At the PBEsol level, Ag-substituted Al(111) with 25% Ag in the first atomic layer (remark: the added element's arrangement is assumed) shows an E_vac − EF of 4.1 eV.
According to r2SCAN, the (100) surface of AlSb in F-43m (18.5 Å slab, relaxed in the 1×1 cell, cut between atomic planes 1.54 Å apart, with Al outermost on one side and Sb on the other) (remark: the clean faces are a reconstruction, which may need heat to form; may depend on the slab's thickness) has an E_vac − EF (on the side cut with Al outermost) of 4.2 eV and an E_vac − EF (on the side cut with Sb outermost) of 5.8 eV.
At the r2SCAN level, cleavage through a sheet of Ir on Mo sites in the (001) plane of MoSi2 in I4/mmm (C11b structure, 2.44 Ir per nm² or 1 per 4 primitive cells of the plane, neutral cell, cut between atomic planes 1.33 Å apart, with Si outermost on both sides, with Ir on the relaxed surface after cleaving) shows an E_vac − EF (of the face with Ir) of 5.1 eV.
At the PBEsol level, the (332) surface of TiN in Fm-3m (unreconstructed, vicinal to Ti-ended (111), lowest-energy edge termination in PBEsol at midway chemical potentials, whose least coordinated atom is Ti with 3 neighbours, with 0.67 more N atoms per period than the crystal and its terraces would have) (remark: not checked against measurements) shows an E_vac − EF of 4.3 eV. Experiment gives TiN (Fm-3m) a work function of 3.9 eV (device electrode).
According to PBEsol, a triangular 6-atom Co island on the (0001) surface of Co in P63/mmc (unreconstructed, one layer high on the crystal's own sites, 6×6 cell, bounded by B steps (triangular microfacets)) has an E_vac − EF of 4.7 eV.
At the r2SCAN level, the (001) surface plane of orthorhombic nickel trialuminide (NiAl3) in #62 (cementite-type structure, axes c < a < b, 19.0 Å slab, relaxed in the 1×1 cell, cut between atomic planes 1.10 Å apart, with Al outermost on both sides) shows an E_vac − EF of 4.2 eV.
According to r2SCAN, cleavage fracture on a (100) plane decorated with Mg_Cu substitutional defects in cubic copper (Cu) in #225 (3.92 Mg per nm² or 1 per 4 primitive cells of the plane, neutral cell, cut between atomic planes 1.79 Å apart, with Mg on the relaxed surface after cleaving) has an E_vac − EF (of the face with Mg) of 4.0 eV.
At the r2SCAN level, the (110) surface plane of cubic tantalum mononitride (TaN) in #225 (15.5 Å slab, relaxed in the 1×1 cell, a cut that shares one atomic plane's atoms between the two sides, with N outermost on one side and Ta on the other) (remark: in r2SCAN the structure is unstable, or nearly so, even before it's strained; may depend on the slab's thickness; r2SCAN probably overstates the clean faces' magnetism; the clean faces are a reconstruction, which may need heat to form; the slab may have begun to change phase, so it may depend on the thickness; the slab has begun to turn into another phase) shows an E_vac − EF (on the side cut with N outermost) of 6.6 eV and an E_vac − EF (on the side cut with Ta outermost) of 3.7 eV.